slab model of the monoclinic ZrO$_{2}$ ($\bar{1}$01) surface (P21/c, free-standing, 8 cation layers), O → NH substitution, 1 per 35 Å² on each side by r²SCAN+rVV10 (remark: not checked against measurements) -> avg. cation Bader charge, cation layer no. 1 from surface, avg. of both faces 2.56 e, avg. cation Bader charge, cation layer no. 2 from surface, avg. of both faces 2.67 e, avg. cation Bader charge, cation layer no. 3 from surface, avg. of both faces 2.67 e, avg. cation Bader charge, cation layer no. 4 from surface, avg. of both faces 2.68 e
isolated slab with 8 metal-atom layers built from bulk P42/nmc Hf$_{0.5}$Zr$_{0.5}$O$_{2}$ in the (100) orientation, indexing cell: 3.6 × 3.6 × 5.2 Å, cation order: alternating Hf/Zr planes, H$_{2}$O coverage: 1 per 37 Å² cell on each face by r²SCAN+rVV10 (remark: not checked against measurements; it may have no barrier to the lower form; sensitive to the arrangement of H; only metastable) -> mean QTAIM charge of the cations in cation plane 1 from the surface with the higher vacuum level 2.63 e, mean QTAIM charge of the cations in cation plane 2 from the surface with the higher vacuum level 2.66 e, mean QTAIM charge of the cations in cation plane 3 from the surface with the higher vacuum level 2.68 e, mean QTAIM charge of the cations in cation plane 4 from the surface with the higher vacuum level 2.68 e, mean QTAIM charge of the cations in cation plane 5 from the surface with the higher vacuum level 2.69 e, mean QTAIM charge of the cations in cation plane 6 from the surface with the higher vacuum level 2.67 e
a free-standing (011) film of 8 cation layers cut from polar orthorhombic (Pca21) HfO2, polar axis c, with 1 × (F⁻ added on the positive face and O replaced by F on the negative face) per 37 Å² cell by r²SCAN+rVV10 (remark: not checked against measurements) -> mean QTAIM charge of the cations in cation plane 1 from the surface at the positive end of the polarization 2.63 e, mean QTAIM charge of the cations in cation plane 2 from the surface at the positive end of the polarization 2.64 e, mean QTAIM charge of the cations in cation plane 3 from the surface at the positive end of the polarization 2.66 e, mean QTAIM charge of the cations in cation plane 4 from the surface at the positive end of the polarization 2.66 e, mean QTAIM charge of the cations in cation plane 5 from the surface at the positive end of the polarization 2.66 e, mean QTAIM charge of the cations in cation plane 6 from the surface at the positive end of the polarization 2.66 e